{"compound": "initial complex of GaF3 with SiH(CH3)3 on the gas-phase ligand-exchange pathway to GaHF2 + SiF(CH3)3", "system": "spin-zero state", "method": "ωB97X-D3(BJ)", "scissile Ga–F bond distance [Å]": 1.76, "Mayer bond order (MBO) of the Ga–F bond cleaved during the reaction": 0.93, "scissile Si–H bond distance [Å]": 1.56, "Mayer bond order (MBO) of the Si–H bond cleaved during the reaction": 0.64, "d(Ga–H) for the bond formed by the reaction [Å]": 1.78, "bond order (Mayer) of the Ga–H bond formed on going from reactants to products": 0.29}
{"compound": "entrance-channel complex of the protolysis GaF3(g) + CH3CH(CH3)OH(g) → Ga(CH3CH(CH3)O)F2(g) + HF(g)", "system": "spin-zero state", "method": "ωB97X-D3(BJ)", "scissile Ga–F bond distance [Å]": 1.76, "Mayer bond order (MBO) of the Ga–F bond cleaved during the reaction": 0.97, "scissile H–O bond distance [Å]": 0.97, "Mayer bond order (MBO) of the H–O bond cleaved during the reaction": 0.94, "d(Ga–O) for the bond formed by the reaction [Å]": 2.00, "bond order (Mayer) of the Ga–O bond formed on going from reactants to products": 0.48}
{"compound": "protolytic cleavage of a ligand from GaF3 by CH3C(O)OH yielding Ga(CH3C(O)O)F2 and HF in the gas phase", "method": "ωB97X-D3(BJ)", "bond length r(Ga–F) (reactant 1, reacting bond) [Å]": 1.73, "first-reactant Mayer bond order for the Ga–F bond that undergoes reaction": 1.06, "Hirshfeld charge of Ga in the first reactant [e]": 0.83, "separation between the H and O atoms of the second reactant's reacting bond [Å]": 0.97, "Mayer bond order (MBO) of the reactive H–O bond in the second reactant": 0.95}